compound  case  functional  remark  mean cation Bader charge in cation plane 7 [e]  mean cation Bader charge in cation plane 8 [e]  mean cation Bader charge in cation plane 9 [e]  mean cation Bader charge in cation plane 10 [e]  mean cation Bader charge in cation plane 11 [e]  mean cation Bader charge in cation plane 12 [e]
tetragonal PbZr<sub>0.5</sub>Ti<sub>0.5</sub>O<sub>3</sub>(001) thin film (space group P4mm) with iridium (001) top and bottom electrodes shorted together  16 cation planes thick, ending in (Zr,Ti)O2 below and PbO above, ordered alloy, fcc Ir strained to fit the film, abrupt single-domain model, polarized toward the top interface, planes counted from the interface that the polarization points away from  r²SCAN+rVV10  not checked against measurements  2.45  1.40  2.45  1.40  2.45  1.40